HSE06 hybrid DFT run on cubic Y2O3 (space group Ia-3, #206), fluorine–fluorine defect pair (F_O–F_O), charge +1, spin 1/2, about C1 symmetry, nucleus: Y with 4 O at 2.19 to 2.30 Å and 2 F at 2.32 to 2.42 Å, with the most spin (remark: hardly checked against measurements for such a metal; this charge is never the stable one; the orbital term is left out, and may be large; the isotropic part lacks core polarization) finished: ⁸⁹Y Fermi contact coupling a_iso = -43.8 MHz, A_dip(⁸⁹Y) (A∥ = A_iso + 2A_dip) = -4.20 MHz
DD-r2SCAN run on bixbyite In2O3 (space group Ia-3), Mg on In's site next to a vacancy of In, on the In site with 6 O neighbours at a mean 2.18 Å and the In site with 6 O neighbours at a mean 2.19 Å, net spin 4 μB at charge +2 and 3 μB at charge +1 (remark: the same atoms are lower as another defect; such values missed their lab check) finished: 0 K emission peak width (FWHM) for capture of a CBM electron by the +2 charge state = 0.48 eV
r2SCAN meta-GGA run on B_Si–H complex near the Si(001)/Si4O5N2 interface, 7.7 Å on the silicon side of interface no. 1 (remark: one site in one model; not checked against measurements) finished: binding energy of H relative to a free H atom (positive if bound), charge state -1 before and after binding = 1.20 eV, dissociation energy to release a free H atom with the Fermi level at the VBM of Si (positive if bound) = 2.22 eV, H binding energy with respect to the isolated atom, Fermi energy at the centre of the Si band gap (positive if binding is favourable) = 1.84 eV, binding energy relative to an isolated H atom with the Fermi level at the Si conduction band minimum (positive = bound) = 1.46 eV
r2SCAN meta-GGA run on wurtzite GaN (space group P63mc, #186), magnesium–phosphorus defect pair (Mg_Ga–P_N), charge-state-specific ground-state geometry (remark: the pair may not be bound; not checked against measurements) finished: E(0/-1) - E_VBM = 0.66 eV, pressure coefficient of ε(0/-1) − EV = 3 meV/GPa, linear pressure coefficient of E_CBM − ε(0/-1) = 33 meV/GPa